First-principles data

Within DD-PBE0 on HSE06 geometries, a Li_Ga-H_i pair in wurtzite gallium(III) nitride (P63mc, No. 186) (charge +1, spin 1, about Cs symmetry, nucleus: Ga with 4 N at 1.93 to 1.95 Å, 1.95 Å from the atom with the most spin, mean of 2 alike, the lower in isotropic coupling's size of 2 such) (remark: the isotropic part lacks core polarization) is found to have a ⁶⁹Ga isotropic hyperfine coupling of -48.7 MHz and a b(⁶⁹Ga) (axial hf term, A∥ = a + 2b) of 0.88 MHz.